{"compound": "silver zinc tin sulfide (Ag2ZnSnS4)", "space_group": "P2, monoclinic", "method": "PET-OMat-S (machine-learned potential)", "bulk modulus B0 [GPa]": 50}
{"compound": "Ca2SrTe3", "space_group": "P-3m1, trigonal", "method": "PBEsol", "bulk modulus B0 [GPa]": 39}
{"compound": "Al5As4Sb", "space_group": "I-4", "method": "PBEsol", "bulk modulus B0 [GPa]": 68}
{"compound": "C16H10ZnN4O2", "space_group": "P-1, triclinic", "method": "r2SCAN+D3(BJ)", "remark": "doubtful: it relaxed to a cell whose proportions differ from the given one's by over 8%", "bulk modulus B0 [GPa]": 17}
{"compound": "AsSb2Te4", "space_group": "R-3m, rhombohedral", "method": "rVV10", "bulk modulus B0 [GPa]": 39}
{"compound": "Ni9Pd2Co", "space_group": "I4/mmm, tetragonal", "system": "I4/mmm-type order, 67% pairs of dissimilar atoms", "method": "EAM (force field)", "bulk modulus B0 [GPa]": 169}
{"compound": "AlCu3Ca2Ge4", "space_group": "P-4m2, tetragonal", "method": "PET-OMat-S (machine-learned potential)", "bulk modulus B0 [GPa]": 74}
{"compound": "CuNaI6", "space_group": "P-1, triclinic", "system": "cell parameters taken from NaAuI6", "method": "PET-OMAD-S (machine-learned potential)", "bulk modulus B0 [GPa]": 7}
{"compound": "MnMgSi", "space_group": "P4/nmm, tetragonal", "method": "r2SCAN", "remark": "doubtful", "bulk modulus B0 [GPa]": 76}
{"compound": "Sn2In", "space_group": "I4/mmm, tetragonal", "method": "MACE-MPA-0 (machine-learned potential)", "remark": "doubtful: it relaxed to a cell whose proportions differ from the given one's by over 8%", "bulk modulus B0 [GPa]": 39}
{"compound": "AlGa2B2N5", "space_group": "R3m, rhombohedral", "method": "PET-MAD-S 1.6 (machine-learned potential)", "bulk modulus B0 [GPa]": 241}
{"compound": "NbZrO4", "space_group": "R-3m, rhombohedral", "method": "SevenNet-l3i5 (machine-learned potential)", "bulk modulus B0 [GPa]": 247}